Simulation summary

Formula & System & Method & Remark & net Bader charge of the reacting W atom at the TS [e] & net Bader charge of the reacting C atom at the TS [e] & net Bader charge of the reacting H atom at the TS [e] \\
\hline
clean W(110) surface & reaction Mo(PhEt)2 → C16H19Mo* + H* (by C-H scission; Mo(PhEt)2 = bis(ethylbenzene)molybdenum), A = 1.13 nm² per cell & r2SCAN+rVV10 & crowded by its periodic images & 0.21 & -0.35 & -0.11 \\